DFT results

1. Ca2Mg6Y (P6/mmm), (11-20) surface, 13.6 Å film: DFT (PBEsol) surface formation energy 0.87 J m-2
2. MgMn2Cl6 (C2/m): DFT-LDA (remark: not the ground state) maximum local spin moment 4.781 μB
3. Ni₂AgSn₄ (R3̄m), (101̄1) facet, 10.9 Å thick: r2SCAN+rVV10 surface formation energy 1.04 J m-2
4. VCo₂Ga₃ (P4/mmm), mercury replacing gallium (13-fold site), 1/12 substitution: HSE06 hybrid DFT density of states within about 0.4 eV of the Fermi energy 0.298 states/eV per atom
5. Mg₂ScPd₂ (P3̄m1), zinc replacing magnesium, 1/12 substitution: DFT (PBEsol) substitution energy E_sub 0.21 eV
6. Ti₃VTe₆ (R3̄), neutral antisite vanadium on the titanium sublattice (6-fold site), 30-atom supercell: PBEsol+DMFT largest lasting magnetic moment of any d shell in the paramagnetic regime 2.747 μB, max. instantaneous d moment 3.026 μB
7. Ta₂SnSe₄ (Imm2), (100) facet, 5.1 Å thick: HSE06 hybrid DFT density of states within about 0.2 eV of the Fermi energy 0.182 states/eV per atom
8. Al₃N₂As (P6₃mc): DFT-LDA density of states within about 0.4 eV of the Fermi energy 0.127 states/eV per atom
9. Pt₂CuAl (I4/mmm), (100) facet, 9.9 Å thick: SOGGA surface formation energy 2.33 J m-2
10. Y₃Cu₄Si₂ (C2/m), (001) facet, 23.0 Å thick: DFT (PBEsol) (remark: doubtful: the cells may differ in a second way, such as a distortion that only some of them made, so their differences needn't come from the stated change) workfunction 3.10 eV
11. Pt3In2 (P63/mmc): HISS (remark: doubtful) density of states within about 0.4 eV of the Fermi energy 0.145 states/eV per atom
12. Co₄Pt₅Cu (Cm): DFT (PBEsol) mean nearest-neighbour (NN) distance of platinum for a coordination number of 12 2.713 Å
13. Mg6TiO8 (Fm-3m), neutral O vacancy (6-fold site), 30-atom cell: r2SCAN meta-GGA average outward relaxation of the first-neighbor shell around the defect 0.016 Å, maximum change in position of a host atom 0.020 Å
14. Zn₃Mo₂O₉ (P2₁/m), vanadium replacing molybdenum (site 1 of 2), 1/4 substitution: SCAN0 (remark: doubtful) net μ_spin per cell 0.250 μB, maximum local spin moment 0.076 μB
15. Ti₄Ni₅Ag₃Al₄ (P4̄3m): r2SCAN+rVV10 calculated Eg 0.00 eV
16. Sr₂MgAg (Fm3̄m), barium replacing strontium, 1/16 substitution: rSCAN density of states within about 0.4 eV of the Fermi energy 0.796 states/eV per atom